Computed values

[HISS] NiSn2 (Fm-3m, cubic): bulk modulus B_0 = 101 GPa
[r2SCAN] Ca2Mg4Te3S3 (C2/m, monoclinic): bulk modulus B_0 = 46 GPa